First-principles data

We ran optB88-vdW on rev-vdW-DF2 geometries on an ordered monolayer of the sulfonic acid C4H10O3S (R-SO3H → RSO3* + H*, R = butyl, H* on a surface anion) on clean ($\bar{1}$11) surface of monoclinic HfO$_2$ (2.29 molecules per square nanometre, with 1 in the computational cell) (remark: this kind of calculation missed its lab check; such changes were mostly too negative) and found that its coating-induced work function change Δφ from the vacuum level shift under flat-band conditions is -1.64 eV.